CoGa$_{3}$Y$_{4}$ in Pmm2 by r²SCAN+rVV10 => DOS near E$_{F}$ (about ±0.4 eV) 0.874 states/eV per atom
Ag$_{3}$AlGa$_{6}$In$_{2}$La$_{3}$ in F222 by optPBE-vdW => DOS near E$_{F}$ (about ±0.4 eV) 0.319 states/eV per atom, mixing energy relative to LaAgGa$_{2}$Al and LaAgGa$_{2}$In in the I-4m2 structure -0.098 meV per atom
LaRuFeSi2 in I-4m2, Y substituting for La, 1 in 5 by r2SCAN => DOS near E$_{F}$ (about ±0.4 eV) 0.628 states/eV per atom
AgAu$_{2}$Sn in P4/mmm by HSEsol => DOS near E$_{F}$ (about ±0.4 eV) 0.249 states/eV per atom
Co$_{2}$Ge$_{5}$Ni$_{2}$Si$_{3}$ in Cm, $\mathrm{V_{Si}}^{0}$ (site 3 of 3), 36-atom cell by r2SCAN => DOS near E$_{F}$ (about ±0.4 eV) 0.317 states/eV per atom
S$_{8}$Sn$_{2}$TaTi in P2/m by rVV10 => DOS near E$_{F}$ (about ±0.4 eV) 0.286 states/eV per atom, Hill shear modulus 21.28 GPa, E$_{Hill}$ 53.68 GPa, ν (Hill average) 0.262
Fe$_{3}$Ir in P4/mmm, $\mathrm{Ir_{Fe}}^{0}$ (next to 4 Fe and 4 Ir), 32-atom cell by PBEsol => DOS near E$_{F}$ (about ±0.4 eV) 0.916 states/eV per atom, spin polarization near E$_{F}$ -6.08 %, net μ$_{spin}$ per cell 66.49 Bohr magnetons, largest local magnetic moment (spin contribution) 2.725 Bohr magnetons
Pd6CuIn5 in C2/m by HSE06 => DOS near E$_{F}$ (about ±0.4 eV) 0.306 states/eV per atom
ClMo$_{3}$S$_{7}$Zr in P1, far pair by r2SCAN => DOS near E$_{F}$ (about ±0.4 eV) 0.336 states/eV per atom
AlCTi$_{3}$ in R-3m, $\mathrm{Se_{C}}$, 1 in 7 by SG4 => DOS near E$_{F}$ (about ±0.4 eV) 0.836 states/eV per atom
InLaPdPt in P-6m2, $\mathrm{Au_{Pt}}$, 1 in 8 by r²SCAN+rVV10 => DOS near E$_{F}$ (about ±0.4 eV) 0.478 states/eV per atom
CdIr$_{8}$Mg$_{5}$Si$_{2}$ in Amm2 by PBEsol => DOS near E$_{F}$ (about ±0.4 eV) 0.409 states/eV per atom, mixing energy relative to Ir$_{4}$Cd$_{3}$Si and Ir$_{4}$Mg$_{3}$Si in the I4/mmm structure -11.73 meV per atom
GeNiTa in P-62m, $\mathrm{Ni_{Ta}}^{0}$, 27-atom cell by LDA => DOS near E$_{F}$ (about ±0.4 eV) 0.680 states/eV per atom
Ba$_{2}$MgPd$_{4}$Sb$_{3}$ in P-4m2 by r²SCAN+SOC => DOS near E$_{F}$ (about ±0.4 eV) 0.429 states/eV per atom
CTaTi in R3m, $\mathrm{Nb_{Ta}}$ (site 1 of 2), 1 in 8 by r²SCAN+SOC => DOS near E$_{F}$ (about ±0.4 eV) 0.605 states/eV per atom
Al$_{3}$Co$_{3}$Si in R-3m by PBEsol+SOC => DOS near E$_{F}$ (about ±0.4 eV) 0.565 states/eV per atom, largest local magnetic moment (spin contribution) 0.281 Bohr magnetons, largest single-atom μ$_{orb}$ (magnitude) 0.007 Bohr magnetons